hexagonal intermetallic VCo3(0001) surface (P6_3/mmc), 12.0 Å thick film by DFT-r2SCAN (remark: doubtful) -> total magnetic moment per atom 0.5 Bohr magnetons per atom
Zr2Ti2CrN5 (I4mm), (110) surface, 8.7 Å film by DFT-PBEsol (remark: not the ground state) -> total magnetic moment per atom 0.3 Bohr magnetons per atom
tetragonal zirconium vanadium silicide (Zr2VSi2) (P4/mbm), (100) surface, 13.3 Å thick film by DFT-r2SCAN -> total magnetic moment per atom 0.4 Bohr magnetons per atom
monoclinic Ni3AgCoCuSn2 (Pm) by DFT-HSE06 -> total magnetic moment per atom 0.3 Bohr magnetons per atom